Calculated properties

| Crystal | Symmetry | System | Method | Result |
|---|---|---|---|---|
| ZrTlLiF6 | #149 | -1.5% biaxial strain in the (0001) plane | DFT (r2SCAN) | lowest zone-center optical phonon frequency (negative if imaginary) 49.38 cm^-1; mean high-frequency relative permittivity 2.313; orientationally averaged refractive index in the long-wavelength limit 1.521; birefringence n_∥ − n_⊥ relative to the optic axis 0.027 |
| ordered Nb0.5Ta0.5B | #26 | - | r2SCAN+SOC | E_f -0.87 eV atom⁻¹ |